Q: What does mBEEF give for ZrTi2CuN [P4/mmm]?
A: The volume is 15 Å³/atom.

Task: estimate the r²SCAN result for NbRhCu [I4mm].
Answer: calculated band gap 0.0 eV

Q: What does HSE06 give for TlMgBiBr6 [P312]?
A: The lowest optical phonon at the zone centre (negative if imaginary) is 24.16 cm⁻¹.

Q: What does r²SCAN give for chalcopyrite AgTlSe2?
A: The formation energy is -0.3 eV/atom.

Q: What does LDA give for CaRhGeSi2 [I4mm]?
A: The density of states within about 0.2 eV of the Fermi level is 0.381 states/eV per atom.

Q: What does PET-OMat-S (machine-learned potential) give for CsRb2InCl4 [P2/m]?
A: The shear modulus (Hill average) is 6.80 GPa, the Young's modulus (Hill average) is 17.58 GPa, the highest zone-centre vibration of the computed cell is 142.0 cm⁻¹, the Poisson's ratio (Hill average) is 0.293, the longitudinal speed of sound in a polycrystal is 2.765 km/s and the transverse speed of sound in a polycrystal is 1.496 km/s.

Q: What does GGA-PBEsol give for Zn3TeS2 [I2_12_12_1] (+3% isotropic strain within the (001) plane)?
A: The lowest optical phonon at the zone centre (negative if imaginary) is 48.19 cm⁻¹.

Q: What does r²SCAN give for ordered Sr0.5Ca1.5SnO4 [Pm]?
A: The lowest optical phonon at the zone centre (negative if imaginary) is 103.9 cm⁻¹.